Simulation summary

When CuLiMgS2 in Pccm, no. 49 is calculated with r²SCAN, the distance to the next valence band is 0.18 eV.

When AgCuHfSe3 in Cmcm is calculated with r²SCAN, the distance to the next valence band is 0.23 eV.

We ran r2SCAN+rVV10 on C21H14F2OS in P21, no. 4 and found that its distance to the next valence band is 0.07 eV.

When Ba3CaSn2 in Ibam, no. 72 is calculated with r²SCAN, the distance to the next valence band is 0.00 eV.

When F8KNp in P4/nmm, no. 129 is calculated with r²SCAN, the distance to the next valence band is 0.00 eV.

We ran r²SCAN on Bi2O9PaRb3 in P-3m1, no. 164 and found that its distance to the next valence band is 0.00 eV.

When AgO6TaW in R3, no. 146 is calculated with r²SCAN, the distance to the next valence band is 0.15 eV.

When C19H20INO3 in P1, no. 1 is calculated with r2SCAN+rVV10, the distance to the next valence band is 0.59 eV.